DFT results

SrYAuSe₂S [Pm]; SOGGA11 (remark: doubtful: the cell and its end members may not have kept one structure); mixing energy relative to SrYAuSe₃ and SrYAuS₃ in the P21/m structure 12.29 meV atom⁻¹